Computed values

- LaTh2 (space group P6/mmm), (10-11) surface: DFT-PBE WF 3.23 eV
- NV⁻ in 3C-SiC with side Ge+Ge+Ge at (−2, −2, +2)% strain: ΔSCF r2SCAN zero-phonon line (ZPL) 1.343 eV